DFT results

Sr₂Sb₂O₅ (Pnma, no. 62)
functional: r2SCAN
m_e* along c: 0.24 m_e
electron mass parallel to the b-axis: 1.1 m_e
conduction-band effective mass along a: 7.3 m_e

SrPt₂InSi (P4/nmm, no. 129)
functional: r2SCAN
ε_2^inter(3 eV): 6.2
ε_2^inter(5 eV): 5.7

Li₃SbSe₄ (I4̄2m, no. 121)
functional: r²SCAN+rVV10
energy separation ΔE to the next valence band: 0.00 eV

Sc₃AuAl₃Sn₂ (P6̄2m, no. 189)
functional: r2SCAN
magnitude of the Al quadrupole coupling constant: 2.98 MHz
highest pure quadrupole resonance frequency of aluminum: 0.819 MHz
electric field gradient V_zz at Sn: -11.8 ×10²¹ V/m²
η_Q(Sn): 0.00